DFT results

DFT (PBE) run on α-quartz GeO2(0001) surface (space group P3_221, No. 154), 7.6 Å film finished: E_vac − E_VBM = 8.2 eV
r2SCAN+rVV10 run on CrO4Ta(110) surface (space group I4_1md, No. 109), 4.6 Å film finished: total magnetic moment per atom = 0.5 μB/atom
rev-vdW-DF2 run on O2Sn (space group P6_3mc, No. 186), sheet, 1 layer finished: CBM depth below vacuum = 6.0 eV [lab value: O2Sn (rutile, P42/mnm): electron affinity = 4.5 eV (approximate, from conduction band minimum versus vacuum)]
DFT (PBEsol) run on chalcopyrite AgAlSe2 (space group I-42d) finished: crystallographic density Dx = 5.048 g/cm^3, ⟨dNN⟩ = 2.456 Å, cell length a = 5.908 Å, lattice constant c = 11.04 Å, average nearest-neighbor distance around Ag (CN = 4) = 2.611 Å [lab value: density = 5.07 g/cm³ (chalcopyrite, X-ray), a = 5.968, c = 10.77 Å (chalcopyrite, 298 K)]
DFT (r2SCAN) run on CTaTi(110) surface (space group Imma, No. 74), 4.3 Å film finished: DOS near EF (about ±0.2 eV) = 0.525 states/eV per atom
DFT (r2SCAN) run on Ni4SiGe3 (space group P21/m) finished: V/N = 13 Å³/atom
DFT (PBE) run on TeZn, (10-10) film, about 11 Å thick, with O for the outermost Te finished: E_vac − E_VBM = 5.0 eV
DFT (r2SCAN) run on CaF2-type Al2Pt(110) surface, 12.5 Å film (remark: doubtful: the k-mesh, or the interpolation on it, may be too coarse) finished: DOS near EF (about ±0.2 eV) = 0.405 states/eV per atom
PBE0 run on Hg4Te3S (space group P-43m) finished: calculated bandgap = 0.0 eV
rev-vdW-DF2 run on CHf3N2 (space group I4/mmm, No. 139) finished: DOS near EF (about ±0.2 eV) = 0.240 states/eV per atom
DFT (PBE) run on Sr5SbP2O12 (space group P2/m) finished: formation energy from the elements = -2.3 eV/atom
DFT (PBE) run on Fe7N2Ni (space group P4/mmm, No. 123) finished: V/N = 11 Å³/atom
DFT (r2SCAN) run on IrO8Ru3 (space group P2/m, No. 10) finished: DOS near EF (about ±0.4 eV) = 0.479 states/eV per atom
PBE+D3(BJ) run on CuPt-ordered AlAs2Ga(11-20) surface (space group R3m, No. 160), 18.0 Å film finished: E_vac − E_VBM = 5.1 eV
DFT (PBE) run on CuPt-ordered AsGa2Sb(11-20) surface, 4.2 Å film finished: E_vac − E_VBM = 4.9 eV
PET-OMAD-S (machine-learned potential) run on AgSe (space group F-43m, No. 216), neutral selenium on the silver site, 32-atom cell, Se-rich finished: formation enthalpy = 0.1 eV
DFT (PBEsol) run on CuNaSe(100) surface (space group P4/nmm, No. 129), 10.1 Å film finished: E_vac − E_VBM = 3.5 eV
DFT (PBE) run on CMoNNb(11-20) surface (space group P3m1, No. 156), 5.9 Å film finished: calculated bandgap = 0.0 eV
DFT (PBEsol) run on MgSe2Zn (space group P3m1, No. 156) finished: lowest q = 0 optical phonon frequency ν_opt (minus sign if imaginary) = 49.13 cm^-1, direction-averaged optical dielectric constant = 5.978
SevenNet-l3i5 (machine-learned potential) run on Ni3PtSb4Y4 (space group P-43m, No. 215) finished: bulk modulus B = 99 GPa
DFT (PBEsol) run on SnC (space group R3m), neutral Sn vacancy (site 2 of 4), 32-atom cell, C-rich finished: formation enthalpy = 3.9 eV
DFT (PBEsol) run on Al4As3P (space group R3m, No. 160), oxygen incorporated on the phosphorus sublattice, 1 in 4 (remark: doubtful: the moment doesn't fit the electron count, so bands are partly filled on this k-mesh) finished: total spin moment ms of the cell = 0.555 μ_B, highest spin magnetic moment among all atomic sites = 0.026 μ_B
DFT (PBEsol) run on Ge5Si9 (space group R3m), As substituting for Ge (site 1 of 5), 1 in 15 finished: calculated largest energy gap near the Fermi level = 0.392 eV, calculated highest occupied to lowest unoccupied eigenvalue gap = 0.000 eV
PW91 run on PtNiSi (space group P3m1) (remark: doubtful: it includes the strain energy of another functional's geometry) finished: formation energy from the elements = -0.5 eV/atom